At the ωB97M(2)//PBE0-D3(BJ) level, the gas-phase reaction CuCl(vtms) → CuCl + SiMe3(vinyl) (vtms: vinyltrimethylsilane) (remark: this method missed its lab check) shows a bond-breaking enthalpy at 298 K of 200.5 kJ/mol.